Computed values

r2SCAN+rVV10 run on phosphosilicate glass with one P to eight Si (modelled as Si32P4O74), reaction P-O + H2O → P-OH + H-O of one molecule with one P-O bond, at one 1.57 Å bond picked as typical, with the attacked P bonded to 4 O, and the leaving O to 1 P and 1 Si at an angle of 132° to the bond, in the product (remark: the glass is a bond-switching model) finished: Bader effective charge of the P being attacked = 3.76 e, atoms-in-molecules (AIM) net charge of the leaving oxygen = -1.48 e, q_Bader(O of the molecule) = -1.42 e, Bader charge on the transferred H atom = 0.67 e